Task: estimate the transition-state theory on optB88-vdW//r2SCAN+rVV10 result for the reaction Hf(NMe2)4 → Hf(NMe2)3* + NMe2* (Hf(NMe2)4 = tetrakis(dimethylamido)hafnium) at a full inhibitor layer of aniline (bound by aniline → C6H6N* + H*; 1.7 per nm²), less one molecule per cell, on adsorbate-free amorphous HfO₂ (in-plane cell area 1.19 nm², pressure of the gas 10 Pa) (remark: not checked against measurements; from a constrained structure, not a true saddle; one patch of a glass that a learned potential made; the constraint may raise the top; the reference layer relaxed to a lower form; with estimated vibrations).
Answer: activation energy of the reaction from the adsorbed state, from the local Arrhenius slope at 250 °C 0.91 eV, lg(k/s⁻¹) for the reaction starting from the adsorbed state, 250 °C 4.4 and log10 of the probability of reaction per gas-surface collision at 250 °C 0.0

Q: What does transition-state theory on rev-vdW-DF2//r2SCAN+rVV10 give for TaCl5 adsorbed on a full inhibitor layer of butanethiol (bound by BuSH → C4H9S* + ½ H2; 6.1 per nm²), less one molecule per cell, on clean W(110) (in-plane cell area 1.48 nm², pressure of the gas 10 Pa) (remark: not checked against measurements; it binds more strongly between the inhibitors; rates may be too high at low temperature; the adsorbed precursor is ionized, so this holds only at about one per cell; the reference layer relaxed to a lower form; with estimated vibrations)?
A: The log10 θeq of the intact molecule at 400 °C, neglecting reactions is -7.3.

Task: estimate the transition-state theory on optB88-vdW//r2SCAN+rVV10 result for methoxo(methyl)bis(methylcyclopentadienyl)hafnium adsorbed on TiN(111) terminated by a full O overlayer where the next N plane would sit, with one H per three O (in-plane cell area 1.62 nm², pressure of the gas 10 Pa) (remark: not checked against measurements).
Answer: log10 θeq of the intact molecule at 250 °C, neglecting reactions -3.3

Task: estimate the r2SCAN+rVV10 result for the reaction O-H* + Al(iBu)3 → O-Al(iBu)2* + isobutane (Al(iBu)3 = triisobutylaluminium) at a full inhibitor layer of (dimethylamino)trimethylsilane (bound by SiMe3(NMe2) + H* → SiC3H9* + C2H7N; 2.8 per nm²) on amorphous SiO₂ with 4.1 OH/nm² (1.45 nm² of surface per supercell) (remark: one patch of a glass that a learned potential made; the slab has a lower form).
Answer: transition-state H–C distance (reacting atoms) 1.56 Å, transition-state Al–O distance (reacting atoms) 1.97 Å, transition-state O–H distance (reacting atoms) 1.17 Å and transition-state Al–C distance (reacting atoms) 2.09 Å

Task: estimate the rev-vdW-DF2//r2SCAN+rVV10 result for the reaction Ru(tmm)(CO)3 → C7H5O3Ru* + H* (by C-H scission; Ru(tmm)(CO)3 = tricarbonyl(trimethylenemethane)ruthenium) at a full inhibitor layer of 1-hexene (bound by BuCHCH2 → C6H11* + ½ H2; 4.4 per nm²) on clean Ru(0001) (1.57 nm² of surface per supercell) (remark: not checked against measurements; the inhibitors move aside, over an unknown barrier).
Answer: ΔE, separated reactants → adsorbed products 1.25 eV